First-principles data

Within r2SCAN, SrCaAg2Cu2Si4 (C222, #21) is found to have a formation enthalpy of -0.3 eV atom⁻¹.

Mg4BiSbAs2O12 (Amm2) was studied in PBEsol, where its electron effective mass equals 0.78 m0.

Within LDA, AgCu2Al4 (I4/mmm) is found to have a mean atomic volume of 15 Å3/atom.

Ti3RuRh2 (P4/mmm, #123) was studied in r2SCAN, where its formation enthalpy equals -0.8 eV atom⁻¹.

SrPb4 (I4/mmm) was studied in PET-MAD-S 1.6 (machine-learned potential), where its lowest Γ-point phonon frequency excluding acoustic modes (imaginary reported as negative) equals 23.94 cm^-1.

Within MS1, Ti3VC2As2 (P3m1, #156) is found to have a near-Fermi-level density of states (DOS, window half-width ≈ 0.2 eV) of 0.507 states/eV per atom.

Within r2SCAN, Sc2InAlN4 (P2/m, #10) is found to have a computed minimum direct band gap of 1.895 eV.

TiPtHg (P4/nmm) (on the lattice of TiPtAu) was studied in MACE-MPA-0 (machine-learned potential), where its lowest Γ-point phonon frequency excluding acoustic modes (imaginary reported as negative) equals 54.29 cm^-1.

IrO2 (P42/mnm) (+2% uniaxial strain along [100], other dimensions held) was studied in PBEsol, where its electron-phonon interaction constant lambda equals 0.158 and its 300 K electron mean free path equals 15.38 nm.

Cd3PBrI2 (Pm) was studied in MS-PBEl, where its mean atomic volume equals 37 Å3/atom.

In4P2BiSb (P3m1, #156) was studied in SOGGA, where its C44 equals 14.88 GPa, its Voigt-Reuss-Hill Poisson ratio ν_VRH equals 0.324, its isotropic aggregate V_P equals 3.617 km s⁻¹, its transverse sound velocity v_t of the polycrystalline aggregate equals 1.846 km s⁻¹ and its Debye temperature derived from elastic moduli equals 197.9 K.

CrB (Cmcm, #63) was studied in LDA, where its near-Fermi-level density of states (DOS, window half-width ≈ 0.2 eV) equals 0.644 states/eV per atom and its mean Fermi velocity ⟨v_F⟩ equals 3.518 10⁵ m/s.

Within PBEsol, Zr6ScGa2O3 (C2/m) (remark: without LO-TO splitting) is found to have a top zone-centre optical mode of 481 cm^-1.

Within MS1, LiAg2Si (Fm-3m, #225) is found to have a near-Fermi-level density of states (DOS, window half-width ≈ 0.2 eV) of 0.228 states/eV per atom and a mean Fermi velocity ⟨v_F⟩ of 11.60 10⁵ m/s.

Within PET-OMAD-S (machine-learned potential), Cu2CaSiS4 (I-42m, #121) is found to have a Voigt–Reuss–Hill shear modulus of 15.53 GPa, a Young's modulus (Voigt–Reuss–Hill average) of 43.10 GPa, a C11 of 114.7 GPa, a C12 of 75.75 GPa, a C13 of 61.91 GPa and a C33 of 53.98 GPa.

RuO4 (C2/c, #15) (at 6 GPa) was studied in HSE06+D3 (remark: without LO-TO splitting), where its top zone-centre optical mode equals 1049 cm^-1.